Simulation summary

Compound & Case & Theory & Remark & Charge state stable throughout the band gap of ZnO [e] \\
\hline
Si on Zn's site with added H near the interface of amorphous Al2O3 on ZnO(11-20) & 2.4 Å into the ZnO from interface 1 & HSE06 & one site in one model; shallow levels aren't counted & 3 \\